{"compound": "PtPdSi", "space_group": "P-62m", "method": "r2SCAN meta-GGA", "remark": "doubtful: it includes the strain energy of another functional's geometry", "enthalpy of formation [eV/atom]": -0.73}
{"compound": "RhCo2", "space_group": "Immm", "system": "(001) surface, 11.5 Å film", "method": "GGA-PBEsol", "work function [eV]": 4.50}
{"compound": "Sn2GeSi5", "space_group": "#38", "system": "neutral silicon-on-germanium antisite defect (Si_{Ge}), supercell size: 32 atoms", "method": "GGA-PBEsol", "computed highest occupied to lowest unoccupied eigenvalue gap [eV]": 0.040}
{"compound": "InGaAsSb", "space_group": "R3m", "method": "PET-MAD-S 1.6 (machine-learned potential)", "enthalpy of formation [eV/atom]": -0.32}
{"compound": "Mo7W", "space_group": "#229", "system": "tantalum replacing tungsten (Ta_{W}), 1/4 substitution", "method": "GGA-PBE", "density of states within about 0.4 eV of the Fermi energy [states/eV per atom]": 0.623}
{"compound": "SnTe2", "space_group": "Pa-3", "system": "Br substituting for Te, 1 in 16", "method": "PET-OMat-S (machine-learned potential)", "ΔE_sub [eV]": -0.91}
{"compound": "Hg2MgSTe2", "space_group": "#44", "method": "GGA-PBEsol", "lattice parameter along the a axis [Å]": 4.471, "unit-cell parameter b [Å]": 4.478, "unit-cell parameter c [Å]": 18.31, "mass density [g cm⁻³]": 6.458, "mean NN distance [Å]": 2.661, "shortest interatomic distance [Å]": 2.491}
{"compound": "Mg4TeSe3(11-20)", "space_group": "#160", "system": "film 6.5 angstroms in thickness", "method": "SCAN", "computed band gap [eV]": 2.81}
{"compound": "PtNiSi2", "space_group": "Pmc21", "system": "(010) surface, 11.5 Å film", "method": "r2SCAN meta-GGA", "surface energy [J m-2]": 2.20}
{"compound": "BaSrTi2O6", "space_group": "#99", "system": "neutral lithium at an interstitial site (Li_{i}), 30-atom supercell, referenced to the pure elements", "method": "PET-OMat-S (machine-learned potential)", "energy of formation [eV]": 0.54}
{"compound": "BeNi", "system": "(110) surface slab, ~11 Å thick, outermost Be replaced by Ga", "method": "GGA-PBEsol", "density of states within about 0.2 eV of the Fermi energy [states/eV per atom]": 0.372}
{"compound": "HfZrTaSe6", "space_group": "#149", "method": "PBE+D3(BJ)", "enthalpy of formation [eV/atom]": -1.13}
{"compound": "TiNbAlC", "space_group": "P63mc", "system": "(11-20) surface, 4.6 Å film", "method": "GGA-PBE", "mean NN distance [Å]": 2.230, "distance between the top and bottom atomic planes of the slab [Å]": 3.024, "shortest interatomic distance [Å]": 2.011}
{"compound": "YB2", "system": "(11-20) surface slab, ~12 Å thick", "method": "GGA-PBEsol", "work function [eV]": 2.97}
{"compound": "hexagonal close-packed Tc(0001)", "system": "film 17.6 angstroms in thickness", "method": "PW91", "remark": "doubtful: it includes the strain energy of another functional's geometry", "surface energy [J m-2]": 2.19}
{"compound": "PtSTe", "space_group": "#164", "method": "PBE+D3(BJ)", "density of states within about 0.4 eV of the Fermi energy [states/eV per atom]": 0.398}
{"compound": "BeZnO2", "space_group": "#156", "system": "copper replacing beryllium (Cu_{Be}), 1/9 substitution", "method": "PBE0", "computed highest occupied to lowest unoccupied eigenvalue gap [eV]": 3.294, "total magnetic moment per cell [μB]": 1, "largest atomic spin magnetic moment [μB]": 0.738}
{"compound": "ZnCl2", "space_group": "R-3m", "system": "sheet, 2 layers", "method": "HSE06@PBE", "computed band gap [eV]": 5.83}
{"compound": "Ta4Nb2C2N", "space_group": "P1", "method": "MACE-MPA-0 (machine-learned potential)", "enthalpy of formation [eV/atom]": -0.66}
{"compound": "Bi3Sb3Se4Te5", "space_group": "P1", "system": "S substituting for Se (site 3 of 4), 1 in 8", "method": "PBE+D3(BJ)", "ΔE_sub [eV]": -0.02}
{"compound": "In", "space_group": "Im-3m", "system": "(111) surface, 5.5 Å film", "experimental value": "In (tetragonal, I4/mmm): work function = 4.12 eV", "method": "GGA-PBE", "work function [eV]": 4.07}
{"compound": "TiSnS3Se", "space_group": "#156", "system": "neutral sulfur-site vacancy (V_{S}) (site 2 of 3), 24-atom supercell, referenced to the pure elements", "method": "r2SCAN meta-GGA", "remark": "doubtful: it includes the strain energy of another functional's geometry", "energy of formation [eV]": 2.79}
{"compound": "SrAu5", "space_group": "#191", "method": "rev-vdW-DF2", "density of states within about 0.4 eV of the Fermi energy [states/eV per atom]": 0.345}
{"compound": "rutile VO2(100)", "space_group": "#136", "system": "film 11.3 angstroms in thickness", "experimental value": "VO2 (P21/c): work function = 4.81 eV", "method": "GGA-PBEsol", "work function [eV]": 5.78}
{"compound": "HgZn3S4", "space_group": "#115", "system": "neutral mercury-on-zinc antisite defect (Hg_{Zn}) (site 1 of 2), +1.2% biaxial strain in the (001) plane of the ordered structure, 32-atom supercell", "method": "HSE06@PBE", "computed largest energy gap near the Fermi level [eV]": 2.116, "computed highest occupied to lowest unoccupied eigenvalue gap [eV]": 2.116}
{"compound": "cotunnite SrF2(010)", "system": "film 5.7 angstroms in thickness", "method": "GGA-PBEsol", "conduction band minimum below the vacuum level [eV]": 1.24}
{"compound": "FePS3", "space_group": "#12", "system": "2D sheet, layer count 1", "method": "rev-vdW-DF2", "enthalpy of formation [eV/atom]": -0.28}
{"compound": "TiVC2", "space_group": "R-3m", "system": "(10-10) surface, 5.2 Å film", "method": "r2SCAN meta-GGA", "density of states within about 0.2 eV of the Fermi energy [states/eV per atom]": 0.518}
{"compound": "GaAlN2", "system": "(100) surface slab, film thickness ca. 10 Å, Miller–Bravais indices {11-20} in the hexagonal parent, Sc substitution at the outermost Al positions", "method": "GGA-PBEsol", "conduction band minimum below the vacuum level [eV]": 2.03}
{"compound": "InGaAl2O6", "space_group": "#146", "system": "tin replacing indium (Sn_{In}), 1/4 substitution", "method": "GGA-PBEsol", "lattice parameter along the a axis [Å]": 5.053, "unit-cell parameter c [Å]": 13.44, "mean distance between the dopant and its 6 nearest neighbours [Å]": 2.201, "volume change per atom [%]": 0.846}
{"compound": "K2La2Zr3SnO12", "space_group": "#107", "method": "r²SCAN+D3(BJ)-ATM", "remark": "doubtful: the cell and its end members may not have kept one structure", "alloy formation enthalpy from the P4/mmm parent compounds KLaSn2O6 and KLaZr2O6 [meV atom⁻¹]": -8.227}
{"compound": "Zr2Ti2NbN5", "space_group": "#71", "method": "GGA-PBEsol", "density of states within about 0.2 eV of the Fermi energy [states/eV per atom]": 0.401}